DFT results

PtMnTe (R3m, #160) was studied in PBEsol, where its calculated density equals 10.33 g/cm³, its average nearest-neighbor distance ⟨dNN⟩ equals 2.691 Å, its cell length a equals 4.409 Å, its c equals 10.81 Å and its average distance from the Pt site to its 8 nearest neighbors equals 2.701 Å. Within r²SCAN, AlCo₃Ta₂ (P4/mmm, #123) is found to have a calculated density of 12.04 g/cm³, an average nearest-neighbor distance ⟨dNN⟩ of 2.552 Å, a cell length a of 2.792 Å, a c of 10.01 Å and an average distance from the Ta site to its 14 nearest neighbors of 2.800 Å. GaNi₃Ir₄ (I4/mmm, #139) was studied in PBEsol, where its calculated density equals 16.57 g/cm³, its average nearest-neighbor distance ⟨dNN⟩ equals 2.566 Å, its cell length a equals 3.793 Å, its c equals 14.13 Å and its average distance from the Ir site to its 12 nearest neighbors equals 2.622 Å. Within r²SCAN, PtZr₃Hf₃Sb₂ (P-62m, #189) is found to have a calculated density of 10.69 g/cm³, an average nearest-neighbor distance ⟨dNN⟩ of 2.851 Å, a cell length a of 7.786 Å, a c of 3.693 Å and an average distance from the Pt site to its 6 nearest neighbors of 2.674 Å. Within r²SCAN, FeCu2Al4 (R-3m) (R-3m order with 50% unlike pairs) is found to have a calculated density of 5.098 g/cm³, an average nearest-neighbor distance ⟨dNN⟩ of 2.433 Å, a cell length a of 4.092 Å and a c of 39.21 Å. Ga₂Mn₄GeC (P-3m1, #164) was studied in r²SCAN, where its calculated density equals 6.960 g/cm³, its average nearest-neighbor distance ⟨dNN⟩ equals 2.404 Å, its cell length a equals 2.896 Å, its c equals 14.57 Å and its Mn-site bond distance averaged over the first neighbor shell equals 2.620 Å. Within r²SCAN, Ta₃Sb₂ (R-3m, #166) is found to have a calculated density of 12.34 g/cm³, an average nearest-neighbor distance ⟨dNN⟩ of 2.865 Å, a cell length a of 5.831 Å, a c of 21.56 Å and an average distance from the Ta site to its 11 nearest neighbors of 2.932 Å. Within r²SCAN, Mo₉TiZr₂ (Immm, #71) is found to have a calculated density of 9.178 g/cm³, an average nearest-neighbor distance ⟨dNN⟩ of 2.716 Å, a cell length a of 4.517 Å, a b-axis length of 9.107 Å, a c of 9.623 Å and an average distance from the Zr site to its 14 nearest neighbors of 2.976 Å. Within r²SCAN, MoMn₃O₆ (R-3, #148) is found to have a calculated density of 5.124 g/cm³, an average nearest-neighbor distance ⟨dNN⟩ of 1.971 Å, a cell length a of 8.825 Å, a c of 10.29 Å and an average distance from the Mo site to its 6 nearest neighbors of 1.942 Å. PtRhCaSi₂ (I-4m2, #119) was studied in r²SCAN, where its calculated density equals 7.781 g/cm³, its average nearest-neighbor distance ⟨dNN⟩ equals 2.564 Å, its cell length a equals 4.079 Å, its c equals 10.11 Å and its average distance from the Rh site to its 4 nearest neighbors equals 2.421 Å. Within PBEsol, YbMn2Pb2 (I4/mmm) (remark: not the ground state) is found to have a calculated density of 10.78 g/cm³, an average nearest-neighbor distance ⟨dNN⟩ of 2.777 Å, a cell length a of 4.091 Å, a c of 12.84 Å and an average distance from the Pb site to its 5 nearest neighbors of 2.730 Å. Pt₂CoFe₃ (C2/m, #12) was studied in PBEsol, where its calculated density equals 13.57 g/cm³, its average nearest-neighbor distance ⟨dNN⟩ equals 2.565 Å, its cell length a equals 8.202 Å, its b-axis length equals 3.713 Å, its c equals 5.211 Å and its interaxial angle β in the conventional cell equals 108.0 °. NiCoTi₂ (I4/mmm, #139) was studied in PBEsol, where its calculated density equals 6.875 g/cm³, its average nearest-neighbor distance ⟨dNN⟩ equals 2.490 Å, its cell length a equals 3.692 Å, its c equals 15.13 Å and its average distance from the Ni site to its 4 nearest neighbors equals 2.563 Å. Pd3Ni2AgIn2 (R3m) was studied in r²SCAN, where its calculated density equals 10.51 g/cm³, its average nearest-neighbor distance ⟨dNN⟩ equals 2.685 Å, its cell length a equals 4.421 Å, its c equals 21.68 Å and its Ni-site bond distance averaged over the first neighbor shell equals 2.814 Å. Within rVV10, C4Te6 (P21/c) is found to have a calculated density of 4.885 g/cm³, an average nearest-neighbor distance ⟨dNN⟩ of 1.939 Å, a c of 11.42 Å, an interaxial angle β in the conventional cell of 104.1 ° and a Te-site bond distance averaged over the first neighbor shell of 2.110 Å. Within r²SCAN, IrTiO₄ (Cmmm, #65) is found to have a calculated density of 7.941 g/cm³ and an average nearest-neighbor distance ⟨dNN⟩ of 1.972 Å.